Simulation summary

compound  space group  system  method  surface energy [J/m2]
ScTi13N16  P4/mmm  (110) surface  r2SCAN  1.35
BiGeLa₄Pb₂Sr  No. 12  (311̄)-oriented surface  r2SCAN  0.85